DFT results

Q: What does DFT (r2SCAN) give for matlockite-type PrOCl?
A: The effective mass of electrons is 0.52 mₑ.

Q: What does DFT (r2SCAN) give for InGa5Sn4 in P4/mmm?
A: The Bader partial charge averaged over In sites is 0.15 e, the Bader partial charge averaged over Ga sites is -0.04 e and the Bader partial charge averaged over Sn sites is 0.02 e.

Q: What does r2SCAN+rVV10 give for NpH2Br8 in C2/m?
A: The net magnetization is 0.00 μ_B/atom.

Q: What does r2SCAN+U give for LiU3O8 in Amm2?
A: The per-atom electron population of the occupied U(6d) states is 1.5, the normalized first moment of the occupied U 6d projected density of states about the VBM is -4.06 eV, the per-atom electron population of the occupied U(5f) states is 2.5, the normalized first moment of the occupied U 5f projected density of states about the VBM is -1.68 eV, the per-atom electron population of the occupied O(2p) states is 4.6 and the normalized first moment of the occupied O 2p projected density of states about the VBM is -3.00 eV.

Q: What does r2SCAN+rVV10 give for TlSrVS4 in P21/m?
A: The energy offset between the first and second valence bands is 0.05 eV.

Task: estimate the DFT (r2SCAN) result for CsRb2EuF6 in C2/m.
Answer: E(VB) − E(VB−1) in the spin channel of the valence-band maximum 0.00 eV and magnitude of the VBM offset between spin channels 1.87 eV

Q: What does DFT (r2SCAN) give for Y3Co2Ni7 in R-3m?
A: The shortest Co–Ni distance is 2.39 Å, the minimum Ni–Ni interatomic distance is 2.46 Å, the shortest Y–Ni distance is 2.84 Å and the shortest Y–Co distance is 2.86 Å.

Q: What does DFT (r2SCAN) give for Au8In2Ge in Immm?
A: The plasma frequency is 5.21 eV, the root-mean-square Fermi velocity is 7.95 ×10⁵ m/s, the electrical resistivity times electron MFP is 15.3 ×10⁻¹⁶ Ω m², the minimum plasma frequency is 4.50 eV, the maximum plasma frequency is 6.16 eV and the figure of merit ρλ along the optimal transport axis is 11.3 ×10⁻¹⁶ Ω m².

Q: What does r2SCAN+rVV10 shifted to the HSE06 gap give for Sm(IO3)3·2H2O in P-1 (remark: 4f levels left out)?
A: The photon energy at which the direct absorption coefficient reaches 1 μm⁻¹ is 5.22 eV, the computed absorption onset energy minus bandgap is 0.10 eV, the photon energy at which the direct absorption coefficient reaches 10 μm⁻¹ is 5.46 eV, the direct optical absorption coefficient α at λ = 589 nm is 0.00 per μm and the limiting efficiency of a 0.5-micrometre-thick solar cell based on the direct absorption spectrum is 0.0 %.

Task: estimate the DFT (r2SCAN) result for V6FeCo in P4/mmm.
Answer: width of the energy range where the principal components of Re ε differ in sign 0.00 eV and average interband dielectric loss factor ε″ over the 800–2500 nm band 64

Task: estimate the r2SCAN with spin–orbit coupling result for Ca3CdBr6Cl2 in C2/m.
Answer: electronic band gap at the r2SCAN+SOC level 3.74 eV

Task: estimate the r2SCAN+rVV10 result for MnCrSe4 in P2/m.
Answer: compression modulus 45 GPa

Task: estimate the hybrid DFT (HSE06) result for Sc4SnN2S in P-6m2.
Answer: computed band-gap energy (incl. SOC) 0.00 eV

Q: What does DFT (r2SCAN) give for CrRh2Zn in P4/mmm (remark: metallic, and in good metals electrons carry most of the heat)?
A: The bulk/shear modulus ratio is 2.46, the longitudinal wave velocity is 5.56 km/s, the v_t is 2.85 km/s, the average acoustic velocity is 3.20 km/s, the Debye temperature θ_D is 400 K and the minimum lattice thermal conductivity is 1.1 W m-1 K-1.

Task: estimate the r2SCAN with spin–orbit coupling result for Li4NH in I4_1/a.
Answer: spin-orbit-induced spin splitting in the valence band 0.00 meV, valence-band linear Rashba/Dresselhaus spin-splitting coefficient 0.00 eV Å, conduction-electron spin splitting 0.00 meV and k-linear conduction-band spin-splitting coefficient 0.00 eV Å

Q: What does r2SCAN+rVV10 give for P2TeS6 in R3?
A: The per-atom electron population of the occupied P(3p) states is 2.9, the per-atom electron population of the occupied Te(5s) states is 2.0, the normalized first moment of the occupied Te 5s projected density of states about the VBM is -11.37 eV, the per-atom electron population of the occupied Te(5p) states is 3.0, the per-atom electron population of the occupied S(3p) states is 4.5 and the normalized first moment of the occupied S 3p projected density of states about the VBM is -2.77 eV.